Calculated properties

We ran PBEsol on the (100) face of Pb$_{4}$SnTe$_{5}$ (I4/mmm, #139) (film thickness 4.5 Å) and found that its VBM depth below vacuum is 4.53 eV.
We ran r2SCAN on the (111) face of Zr$_{6}$In$_{2}$N (Fm$\bar{3}$m, #225) (film thickness 5.1 Å) (remark: doubtful) and found that its density of states N(E) averaged over approximately E$_{F}$ ± 0.2 eV is 1.234 states/eV per atom.
When the (010) face of ScBiSe$_{3}$ (P2$_{1}$/m, #11) (film thickness 7.9 Å) is calculated with r2SCAN, the ⟨d$_{NN}$⟩ is 2.606 Å, the distance between the top and bottom atomic planes of the slab is 7.039 Å and the minimum interatomic distance is 2.547 Å.
When a neutral vacancy on the Zr sublattice in Hf$_{5}$ZrN$_{6}$ (R32, #155) (48-atom cell, μ$_{i}$ = μ$_{i}$(pure element)) is calculated with MACE-MPA-0 (machine-learned potential), the defect formation enthalpy ΔH$_{f}$ is 3.09 eV.
We ran TASK on NaLiCa$_{2}$Tl$_{2}$Sn$_{2}$ (P$\bar{4}$m2, #115) and found that its calculated band gap is 0.35 eV.
When Zr2PdGa (P4/mmm) is calculated with WC, the density of states N(E) averaged over approximately E$_{F}$ ± 0.2 eV is 0.704 states/eV per atom.
We ran LDA on the (101) face of Ta$_{2}$Ru (P4/mmm, #123) (film thickness 12.1 Å) and found that its density of states N(E) averaged over approximately E$_{F}$ ± 0.2 eV is 0.989 states/eV per atom.
We ran PBEsol on Zn replacing Fe (next to 8 Fe) in Fe$_{3}$Al (Fm$\bar{3}$m, #225) (substituted fraction x = 1/24) and found that its density of states N(E) averaged over approximately E$_{F}$ ± 0.4 eV is 0.977 states/eV per atom, its degree of spin polarisation around E$_{F}$ is -28.98 % and its highest spin magnetic moment among all atomic sites is 2.414 Bohr magnetons.
When Al7GeC4O4 (C2/m) (far pair) is calculated with HSE06, the calculated widest DOS gap near the Fermi level E$_{F}$ is 1.771 eV and the calculated HOMO-LUMO gap is 1.771 eV.
We ran PET-OMAD-S (machine-learned potential) on RuRh2Pt (I-4m2) and found that its Hill shear modulus is 177.0 GPa, its isotropic Young's modulus in the Voigt–Reuss–Hill (VRH) scheme is 443.8 GPa, its elastic stiffness constant C$_{11}$ is 494.0 GPa, its elastic stiffness constant C$_{12}$ is 200.7 GPa, its elastic stiffness constant C$_{13}$ is 207.1 GPa and its elastic stiffness constant C$_{33}$ is 484.7 GPa.
We ran HSE06 on the (100) face of LaIr$_{2}$GeP (P4/nmm, #129) (film thickness 6.2 Å) and found that its density of states N(E) averaged over approximately E$_{F}$ ± 0.2 eV is 0.488 states/eV per atom.
We ran r2SCAN+D3(BJ) on a neutral Sn interstitial in Zr3SnTe8 (P63mc) (24-atom cell, from the pure elements) and found that its defect formation enthalpy ΔH$_{f}$ is -0.82 eV.
When the (10-10) surface of LaPt4Zn2Al (R-3m) (6.2 Å film) is calculated with PBEsol, the workfunction is 4.16 eV.
When Mg$_{2}$Zn$_{4}$S$_{5}$N (Cm, #8) (two dopants in close proximity) is calculated with r2SCAN+D3(BJ), the defect pairing energy (negative when pairing is favourable) is -0.003 eV.
We ran PBEsol on a neutral Cu interstitial in CdZn5S5Se (R3) (24-atom cell, from the pure elements) and found that its defect formation enthalpy ΔH$_{f}$ is 2.59 eV.
When the (110) surface of Ta5Pd (P4/mmm) (9.3 Å film) is calculated with r2SCAN, the ⟨d$_{NN}$⟩ is 2.728 Å, the distance between the top and bottom atomic planes of the slab is 6.899 Å and the minimum interatomic distance is 2.686 Å.
We ran HSE06 on the (11$\bar{2}$0) face of CrWCN (P3m1, #156) (film thickness 5.6 Å) and found that its workfunction is 4.72 eV.
We ran r2SCAN on Ca$_{2}$CoNi$_{3}$P$_{4}$ (P$\bar{4}$m2, #115) and found that its density of states N(E) averaged over approximately E$_{F}$ ± 0.4 eV is 0.443 states/eV per atom, its degree of spin polarisation around E$_{F}$ is -3.86 % and its highest spin magnetic moment among all atomic sites is 1.303 Bohr magnetons.
We ran r2SCAN+rVV10 on O replacing S (next to 1 Mn and 2 Nb) in a sheet of NbMn$_{2}$S$_{6}$ (substituted fraction x = 1/18) and found that its density of states N(E) averaged over approximately E$_{F}$ ± 0.4 eV is 0.267 states/eV per atom, its degree of spin polarisation around E$_{F}$ is -41.23 % and its highest spin magnetic moment among all atomic sites is 2.947 Bohr magnetons.
We ran PBEsol on the (100) face of Y$_{2}$ScGe$_{2}$ (P4/mbm, #127) (film thickness 14.5 Å) and found that its density of states N(E) averaged over approximately E$_{F}$ ± 0.2 eV is 0.849 states/eV per atom.
When the (110) face of VW (P4/nmm, #129) (film thickness 8.7 Å) is calculated with PBEsol, the γ$_{surf}$ is 3.19 J m-2.
We ran EV93 on Ba$_{6}$Ru$_{2}$N$_{6}$O (R$\bar{3}$, #148) and found that its net spin moment is 0.13 μB/atom.
When Hg$_{5}$Zn$_{2}$Se$_{7}$ (P1, #1) is calculated with r2SCAN, the calculated HOMO-LUMO gap is 0.000 eV.
We ran SOGGA on Cl replacing F in a sheet of AcFBrI (substituted fraction x = 1/9) and found that its calculated widest DOS gap near the Fermi level E$_{F}$ is 3.674 eV and its calculated HOMO-LUMO gap is 3.674 eV.
When the (100) face of Au$_{9}$Sn (C2/m, #12) (film thickness 9.3 Å) is calculated with PBEsol (remark: doubtful), the density of states N(E) averaged over approximately E$_{F}$ ± 0.2 eV is 0.303 states/eV per atom.
When the (10$\bar{1}$0) face of MgIn$_{2}$P$_{2}$ (P6$_{3}$/mmc, #194) (film thickness 6.8 Å) is calculated with HSE06, the density of states N(E) averaged over approximately E$_{F}$ ± 0.2 eV is 0.631 states/eV per atom.
We ran PBEsol on Rb₂TeSeS₄ (P1) and found that its volumetric mass density is 3.454 g/cc, its ⟨d$_{NN}$⟩ is 2.466 Å, its a-axis length is 6.037 Å, its lattice parameter b is 6.233 Å, its lattice parameter c is 7.132 Å and its average distance between each Se atom and its closest neighbour is 2.283 Å.
We ran PBEsol on a neutral Mo vacancy in ZnMoN2 (P63mc) (32-atom cell) and found that its density of states N(E) averaged over approximately E$_{F}$ ± 0.4 eV is 0.215 states/eV per atom.
We ran PBEsol on RuRhNi$_{2}$ (I$\bar{4}$m2, #119) and found that its density of states N(E) averaged over approximately E$_{F}$ ± 0.2 eV is 1.065 states/eV per atom, its Fermi-surface average of v$_{F}$ is 3.399 10⁵ m/s, its Hill shear modulus is 140.7 GPa, its isotropic Young's modulus in the Voigt–Reuss–Hill (VRH) scheme is 361.6 GPa, its elastic stiffness constant C$_{11}$ is 388.4 GPa and its elastic stiffness constant C$_{12}$ is 238.8 GPa.
When the (001) face of Ca$_{3}$FeN$_{3}$ (Cmcm, #63) (film thickness 7.4 Å) is calculated with PBEsol, the density of states N(E) averaged over approximately E$_{F}$ ± 0.2 eV is 0.315 states/eV per atom, the degree of spin polarisation around E$_{F}$ is 17.96 % and the highest spin magnetic moment among all atomic sites is 1.886 Bohr magnetons.
We ran HSE06 on Bi replacing Sb in AuInSb (F$\bar{4}$3m, #216) (substituted fraction x = 1/8) and found that its density of states N(E) averaged over approximately E$_{F}$ ± 0.4 eV is 0.462 states/eV per atom.
When Ti$_{9}$AlGa$_{5}$ (Cm, #8) is calculated with PBEsol, the net spin moment is 0.15 μB/atom.